Calculated properties

According to DFT (PBEsol), the (100) face of CsNaPo (#129) (10.7-Å-thick slab) has an ionization potential of 3.58 eV.